cubic silicon (Fd-3m, cubic), substitutional Rh on the Si site at the 90° Shockley partial dislocation, Burgers vector 1/6⟨112⟩, line along ⟨110⟩, glide plane (111), core structure: glide set, with the single-period reconstruction, one defect per 15.4 Å of line / HSE06 on r2SCAN geometries (remark: not checked against measurements) / lowest-formation-energy charge state in the dislocation core, EF at midgap -1 e / equilibrium charge state q in the bulk for EF = E_VBM + Eg/2 1 e / (0/-1) transition level above the bulk valence band maximum for the defect at the dislocation core 0.34 eV / ε(+1/0) − E_VBM in the bulk 0.59 eV / ε(0/-1) − E_VBM in the bulk 0.88 eV
cubic gallium arsenide (F-43m, cubic), Ge_As at the As core of the 30° Shockley partial dislocation, Burgers vector 1/6⟨112⟩, line along ⟨110⟩, glide plane (111), core structure: glide set, with its core atoms paired along the line, one defect per 16.0 Å of line / HSE06 on r2SCAN geometries (remark: not checked against measurements) / lowest-formation-energy charge state in the dislocation core, EF at midgap -1 e / equilibrium charge state q in the bulk for EF = E_VBM + Eg/2 -1 e
interstitially incorporated Ni in amorphous Ga2O3, εF = Eg/2, referenced to the VBM / r2SCAN (remark: not checked against measurements; a learned potential made the glass) / most stable charge state 2 e
InP (F-43m), Al on In's site at the In core of the 30° Shockley partial, Burgers vector 1/6⟨112⟩, line along ⟨110⟩, glide plane (111), core structure: glide set, with its core atoms paired along the line, one defect per 16.7 Å of line / HSE06 on r2SCAN geometries (remark: not checked against measurements) / lowest-formation-energy charge state in the dislocation core, EF − EV = 65% of Eg 0.00 e / lowest-formation-energy charge state in the bulk crystal, EF − EV = 65% of Eg 0.00 e
an extra Zn atom in amorphous Ta3N5, Fermi level at mid-gap / HSE06 on r2SCAN geometries (remark: not checked against measurements; a learned potential made the glass) / most stable charge state 2 e
interstitially incorporated W in amorphous SiO2, εF = Eg/2, referenced to the VBM / DD-PBE0 on r2SCAN geometries (remark: not checked against measurements; a learned potential made the glass; no lower charge was tried; this method may prefer other sites) / most stable charge state 1 e
cubic zinc telluride (F-43m, cubic), substitutional Na on the Zn site at a perfect screw dislocation, Burgers vector 1/2⟨110⟩, line along ⟨110⟩, lowest-energy core found, one defect per 17.3 Å of dislocation line / HSE06 on r2SCAN geometries (remark: not checked against measurements) / lowest-formation-energy charge state in the dislocation core, EF at midgap -1 e / equilibrium charge state q in the bulk for EF = E_VBM + Eg/2 -1 e / (+1/-1) transition level above the bulk valence band maximum for the defect at the dislocation core 0.56 eV
Ge (Fd-3m), Bi on Ge's site at the perfect screw dislocation, Burgers vector 1/2⟨110⟩, line along ⟨110⟩, core structure: glide set, reconstructed with a double period, one defect per 16.1 Å of line / HSE06 on r2SCAN geometries (remark: not checked against measurements; an electronic state is unsure) / lowest-formation-energy charge state in the dislocation core, EF − EV = 48% of Eg 0.00 e / lowest-formation-energy charge state in the bulk crystal, EF − EV = 48% of Eg 1 e / (+1/0) transition level above the bulk valence band maximum for the defect at the dislocation core 0.36 eV